Computed values

formula	space group	lab value	method	formation enthalpy [eV/atom]
TiIrCu	Cmcm	-	r²SCAN	-0.5
Sc₅Ag	Cm	-	r²SCAN	0.0
Ca4Ge5Si2	P2/m	-	r²SCAN	-0.5
TiRhZn₄	F-43m	-	r²SCAN	-0.3
Pt2HfSn	Cmcm	-	r²SCAN	-0.9
CePuH₂Br₄	P-6m2	-	r2SCAN+rVV10	-1.6
ordered LiI₀.₈Br₀.₂	P3m1	-	r2SCAN+rVV10	-1.4
ScAl2	P63/mmc	ScAl2 (Fd-3m): formation enthalpy -141.6 kJ/mol (reaction calorimetry)	r²SCAN	-0.5
ScAlSn	Cmcm	-	r²SCAN	-0.4
Rb₂Tl₃NpO₆	C2/m	-	r²SCAN	-1.8
CsPbScTe₃	P2₁/m	-	r2SCAN+rVV10	-1.1
Sc5RuZn4	P4/mmm	-	r²SCAN	-0.5
MnF₅	P2₁	-	r2SCAN+U+rVV10	-2.0
Sr₂CaTaO₆	C2/m	-	r²SCAN	-3.0
EuScO₃	Pnma	-	r²SCAN	-3.5
SnSbSe	R-3m	-	r2SCAN+rVV10	-0.3